Simulation summary

Formula  Symmetry  System  Functional  Minimum of the magnetic-ion character at the VBM and at the CBM (DMFT, 0 if gapless or if the gap is set by a wide band) [%]
tetragonal barium manganese copper germanide (Ba2Mn3CuGe4)  P4/nmm, tetragonal  double counting: fixed, kelvin: 600  r2SCAN+DMFT at 600 K with a fixed double counting  0.00
1T-VSe2  -  j: 0.9, double counting: fixed, bands: r2scan, kelvin: 600  r2SCAN+DMFT at 600 K with J = 0.9 eV and a fixed double counting  0.00